Formula	Symmetry	System	Functional	Remark	Result
3R-MoS2	R3m	Y on Mo's site	r²SCAN+rVV10 with HSE06 band edges	a charge may not be stable; an unsure finite-size correction; less sure for a partly filled d or f shell; this method missed its lab check	transition level above valence band (-2/-3) 1.31 eV; transition level below conduction band (-2/-3) 0.11 eV
amorphous In-Ga-Zn oxide (In:Ga:Zn = 1:1:2)	-	O atom (bonded to 1 In, 1 Ga and 2 Zn at 1.95 to 2.16 Å), defect-free, quenched sample 2	HSE06 on r²SCAN geometries	such values missed their lab check; a learned potential made the glass	quadrupole coupling C_Q of ¹⁷O -2.52 MHz
bare noncrystalline Al$_{2}$O$_{3}$	-	reaction aniline → NHPh* + H* (by N-H scission), 1.11 nm² periodic slab model	optB88-vdW//r²SCAN+rVV10	not checked against measurements; one patch of a glass that a learned potential made	reaction energy (from the separated reactants to the adsorbed products) -1.73 eV
4H-SiC	P63mc	Cl on C's site next to interstitial F, 4H polytype, charge 0, on the C site with 4 Si at 1.88 to 1.90 Å, atom: Cl with 3 Si at 2.06 to 2.47 Å and 1 F at 2.19 Å, part of the defect	HSE06 ΔSCF on r²SCAN geometries	such values missed their lab check, which had only other elements	core-level Cl 2p binding-energy shift (relative to Cl on C's site at charge +3) -2.20 eV